DFT results

compound & case & theory & remark & result \\
\hline
reconstructed fluorinated wurtzite ZnO(10-10) surface bearing F, after replacement of 1.5 O atoms per nm² with 2 F each & reaction O(surface) + 2 HF(g) → 2 F(surface) + H2O(g), periodic surface cell, 1.34 nm² in area & r²SCAN+rVV10 & not checked against measurements; a rebuilt layer, which a real surface needn't reach & integral reaction energy at this coverage, averaged from zero coverage -1.01 eV; mean ΔE$_{rxn}$ from 0.7 nm⁻² up to this coverage -1.11 eV \\
rearranged form of bare C54-TiSi2(001), after adsorbing 7.7 S per nm² & reaction 1/2 S2(g) → S(surface), 1.57 nm² cell & RPBE//r²SCAN+rVV10 & not checked against measurements; a rebuilt layer, which a real surface needn't reach & integral reaction energy at this coverage, averaged from zero coverage -1.98 eV; mean ΔE$_{rxn}$ from 5.1 nm⁻² up to this coverage -1.42 eV \\
initially bare Si(100), with buckled dimers (p(2×2)), after adsorbing 1.7 I per nm² & reaction HI(g) → I(surface) + 1/2 H2(g), 1.18 nm² cell & RPBE//r²SCAN+rVV10 & r2SCAN+rVV10 missed its lab check on metals & integral reaction energy at this coverage, averaged from zero coverage -1.51 eV \\
initially bare Pd(111), after adsorbing 3.8 O per nm² & reaction 1/2 O2(g) → O(surface), 0.79 nm² cell & rev-vdW-DF2//r²SCAN+rVV10 & r2SCAN+rVV10 missed its lab check; its electronic state is in doubt; r2SCAN+rVV10's magnetism here may be an artefact & integral reaction energy at this coverage, averaged from zero coverage -1.40 eV; mean ΔE$_{rxn}$ from 1.3 nm⁻² up to this coverage -1.41 eV \\
ZrN (100) surface, bare before adsorption, with 9.5 × 10¹⁴ S atoms/cm² adsorbed & reaction 1/2 S2(g) → S(surface), periodic surface cell, 0.84 nm² in area & r²SCAN+rVV10 & not checked against measurements; a rebuilt layer, which a real surface needn't reach; the slab may be too thin & integral reaction energy at this coverage, averaged from zero coverage -2.42 eV; mean ΔE$_{rxn}$ from 7.2 nm⁻² up to this coverage -1.86 eV \\
α-quartz SiO2(10-10) with 7.6 vicinal silanols per nm², after adsorbing 0.8 HCl per nm² & reaction HCl(g) → HCl(surface, split or whole), periodic surface cell, 1.31 nm² in area & RPA@PBEsol//r²SCAN+rVV10 & not checked against measurements & integral reaction energy at this coverage, averaged from zero coverage -0.21 eV \\
initially bare Nb(110), after adsorbing 1.1 I per nm² & reaction HI(g) → I(surface) + 1/2 H2(g), 0.92 nm² cell & r²SCAN+rVV10 & this method missed its lab check & integral reaction energy at this coverage, averaged from zero coverage -3.21 eV \\
HF-modified α-Al$_2$O$_3$(1-102) (6.6 molecules/nm² adsorbed on the bare surface) & reaction HF(g) → HF(surface, split or whole), periodic surface cell, 1.22 nm² in area & r²SCAN+rVV10 & not checked against measurements & integral reaction energy at this coverage, averaged from zero coverage -2.25 eV; mean ΔE$_{rxn}$ from 4.1 nm⁻² up to this coverage -2.15 eV \\